Calculated properties

underdense amorphous InGaZnO4 of density 5.24 g/cm³, In atom (neighbours O at 2.06, 2.13, 2.13, 2.17 and 2.21 Å; nearest metal Zn at 2.91 Å; 6.48 Å from the defect) at an O vacancy holding one H (charge 0; as H on metal; the missing O was bonded to 1 In, 1 Ga and 1 Zn; nearest metals Zn at 1.9 Å, In at 2.3 Å, Ga at 3.2 Å, In at 3.7 Å and In at 3.8 Å) by HSE06 on r²SCAN geometries (remark: a learned potential made the glass; it may ionize in a larger cell; this form is never the stable one in HSE06) => s-projected atomic spin population (PAW sphere) 0.018 electrons, np↑ − np↓ within the atomic PAW sphere 0.001 electrons, d-projected spin population within the atomic PAW sphere 0.000 electrons